Calculated properties

With optB88-vdW, we obtain for Li2TiO3 (C2/c) a conduction-band effective mass of 1.04 m0.